DFT results

| formula | system | method | remark | core-level Hf 4f7/2 binding energy (from the vacuum level of the adsorbate-free surface, calibrated to one measured line) [eV] |
|---|---|---|---|---|
| fluorinated monoclinic HfO2(-111), with 18.3 F per nm² | surface Hf atom (bonded to 4 F and 4 O; 2.3 Å below the adsorbate-free surface's top heavy atom) beside intact adsorbed MoO2Cl2, coverage 0.76 per nm² | PBEsol ΔSCF on r²SCAN+rVV10 geometries | its lab check passed, but had no case like this; the surface is metastable, as it has a lower form; its calibration, in a metal, may not carry over; a bond of the surface opens; less sure for a transition metal in a compound | 24.32 |